Computed values

Formula & Symmetry & System & Functional & Result & experiment \\
\hline
NaSrIn3P4 & P-43m & - & r2SCAN & hole mass (harmonic mean over directions) 0.278 m_e & - \\
CrTiCN & Cm & - & PBEsol & volume 9.0 Å³/atom & - \\
ZrHfSiO6 & P2 & +4.5% uniaxial strain along [010] & PBEsol & energy relative to the unstrained cell 5.970 meV/atom; uniaxial stress, positive in tension 2.209 GPa & - \\
δ-ZnCl2 & - & - & PBE+D3(BJ) & lowest optical phonon at the zone centre (negative if imaginary) 34.29 cm⁻¹; mean electronic relative permittivity 3.098; long-wavelength refractive index (mean over directions) 1.760 & ZnCl2 (uniaxial): refractive index = 1.687 (at 589 nm, single value) \\